Calculated properties

Sr2VPtO6 [P4/mmm] / LAK (remark: doubtful) / density of states within about 0.2 eV of the Fermi level 0.192 states/eV per atom / spin polarisation near the Fermi level 57.23 % / largest spin moment on one atom 0.625 μB
NbMo2N3 [P-6, hexagonal], +0.75% strain applied along the [0001] axis / PBEsol / density of states within about 0.2 eV of the Fermi level 0.780 states/eV per atom / energy relative to the unstrained cell 0.744 meV/atom / uniaxial stress, positive in tension 3.367 GPa
gallium antimonide (GaSb) [I-4m2, tetragonal], 1 GPa / PBEsol / density of states within about 0.2 eV of the Fermi level 0.375 states/eV per atom / mean Fermi velocity 12.41 10⁵ m/s
Al2CuNi [P4/mmm, tetragonal], ε_biax = -3% in the (110) plane / r2SCAN / density of states within about 0.2 eV of the Fermi level 0.223 states/eV per atom / mean Fermi velocity 9.422 10⁵ m/s